Computed values

According to DFT (r2SCAN), Sc₄Ti₃O₁₂ (P1, No. 1) has an electron density-of-states effective mass of 4.2 m_e, an effective density of states in the conduction band at 300 K of 2.2e+20 cm⁻³, an energy offset of the second conduction band from the first of 0.09 eV, an effective mass of holes of 3.1 m_e, a hole DOS mass mdh of 4.2 m_e and a Nv at 300 K of 2.2e+20 cm⁻³. At the r²SCAN+rVV10 level, SO₂ (Aea2, No. 41) shows an electron density-of-states effective mass of 2.8 m_e, an effective density of states in the conduction band at 300 K of 1.2e+20 cm⁻³, an energy offset of the second conduction band from the first of 0.22 eV, an effective mass of holes of 2.0 m_e, a hole DOS mass mdh of 2.1 m_e and a Nv at 300 K of 7.7e+19 cm⁻³. According to r²SCAN+U+rVV10, K3AgMn2Br8 (P-3m1) has an electron density-of-states effective mass of 0.46 m_e, an effective density of states in the conduction band at 300 K of 7.8e+18 cm⁻³, a ΔE to next CB (same spin) of 0.64 eV, an effective mass of holes of 1.9 m_e, a hole DOS mass mdh of 3.5 m_e and a Nv at 300 K of 1.7e+20 cm⁻³. At the DFT (r2SCAN) level, La₂HfO₅ (Pnma, No. 62) shows an electron density-of-states effective mass of 0.60 m_e, an effective density of states in the conduction band at 300 K of 1.2e+19 cm⁻³, an energy offset of the second conduction band from the first of 0.34 eV, an effective mass of holes of 4.1 m_e, a hole DOS mass mdh of 9.0 m_e and a Nv at 300 K of 6.8e+20 cm⁻³. According to r²SCAN+rVV10, BaHoCuTe₃ (Cmcm, No. 63) has an electron density-of-states effective mass of 0.55 m_e, an effective density of states in the conduction band at 300 K of 1e+19 cm⁻³, an energy offset of the second conduction band from the first of 0.43 eV, an effective mass of holes of 0.46 m_e, a hole DOS mass mdh of 0.51 m_e and a Nv at 300 K of 9.3e+18 cm⁻³. According to DFT (r2SCAN), ZnPt₃O₆ (Cmmm, No. 65) has an electron density-of-states effective mass of 4.7 m_e, an effective density of states in the conduction band at 300 K of 2.5e+20 cm⁻³, an energy offset of the second conduction band from the first of 0.05 eV, an effective mass of holes of 0.79 m_e, a hole DOS mass mdh of 4.4 m_e and a Nv at 300 K of 2.3e+20 cm⁻³. At the DFT (r2SCAN) level, CsCuRhF6 (Imma) shows an electron density-of-states effective mass of 8.2 m_e, an effective density of states in the conduction band at 300 K of 5.9e+20 cm⁻³, a ΔE to next CB (same spin) of 0.42 eV, an effective mass of holes of 5.5 m_e, a hole DOS mass mdh of 4.9 m_e and a Nv at 300 K of 2.8e+20 cm⁻³. According to DFT (r2SCAN), CaAg₂GeS₄ (I4̄2m, No. 121) has an electron density-of-states effective mass of 0.26 m_e, an effective density of states in the conduction band at 300 K of 3.3e+18 cm⁻³, an energy offset of the second conduction band from the first of 1.30 eV, an effective mass of holes of 0.42 m_e, a hole DOS mass mdh of 0.53 m_e and a Nv at 300 K of 9.7e+18 cm⁻³. At the r²SCAN+rVV10 level, Tl₂CeAcSe₄ (P2/m, No. 10) shows an electron density-of-states effective mass of 8.4 m_e, an effective density of states in the conduction band at 300 K of 6.2e+20 cm⁻³, a ΔE to next CB (same spin) of 0.00 eV, an E_CBM(opposite spin) − E_CBM of 0.46 eV, a hole DOS mass mdh of 17 m_e and a Nv at 300 K of 1.7e+21 cm⁻³. At the DFT (r2SCAN) level, Sr₃AgBiO₆ (R3̄c, No. 167) shows an electron density-of-states effective mass of 0.43 m_e, an effective density of states in the conduction band at 300 K of 7.2e+18 cm⁻³, an energy offset of the second conduction band from the first of 0.94 eV, an effective mass of holes of 5.3 m_e, a hole DOS mass mdh of 13 m_e and a Nv at 300 K of 1.1e+21 cm⁻³. According to r²SCAN+rVV10, C15H13ClO4 (P-1) has an electron density-of-states effective mass of 4.7 m_e, an effective density of states in the conduction band at 300 K of 2.6e+20 cm⁻³, an energy offset of the second conduction band from the first of 0.13 eV, an effective mass of holes of 20 m_e, a hole DOS mass mdh of 10 m_e and a Nv at 300 K of 8e+20 cm⁻³. At the DFT (r2SCAN) level, Rb₂C₂ (Pnma, No. 62) shows an electron density-of-states effective mass of 5.4 m_e, an effective density of states in the conduction band at 300 K of 3.2e+20 cm⁻³, an energy offset of the second conduction band from the first of 0.00 eV, an effective mass of holes of 3.3 m_e, a hole DOS mass mdh of 6.0 m_e and a Nv at 300 K of 3.7e+20 cm⁻³. At the DFT (r2SCAN) level, Mg₂VNi₃Bi₃ (Cc, No. 9) shows an electron density-of-states effective mass of 5.4 m_e, an effective density of states in the conduction band at 300 K of 3.2e+20 cm⁻³, a ΔE to next CB (same spin) of 0.01 eV, an effective mass of holes of 1.0 m_e, a hole DOS mass mdh of 1.7 m_e and a Nv at 300 K of 5.3e+19 cm⁻³. At the r²SCAN+U level, Mo₁₃O₃₃ (P1, No. 1) shows an electron density-of-states effective mass of 5.2 m_e, an effective density of states in the conduction band at 300 K of 2.9e+20 cm⁻³, a ΔE to next CB (same spin) of 0.01 eV, an E_CBM(opposite spin) − E_CBM of 0.05 eV, an effective mass of holes of 6.1 m_e and a hole DOS mass mdh of 3.0 m_e. According to DFT (r2SCAN), Y₃Si₂O₈Cl (Pnma, No. 62) has an electron density-of-states effective mass of 1.4 m_e, an effective density of states in the conduction band at 300 K of 4.3e+19 cm⁻³, an energy offset of the second conduction band from the first of 0.00 eV, an effective mass of holes of 3.1 m_e, a hole DOS mass mdh of 5.5 m_e and a Nv at 300 K of 3.2e+20 cm⁻³. According to DFT (r2SCAN), ZnTiAs₂O₆ (Pm, No. 6) has an electron density-of-states effective mass of 4.4 m_e, an effective density of states in the conduction band at 300 K of 2.3e+20 cm⁻³, an energy offset of the second conduction band from the first of 0.33 eV, an effective mass of holes of 3.4 m_e, a hole DOS mass mdh of 4.3 m_e and a Nv at 300 K of 2.2e+20 cm⁻³.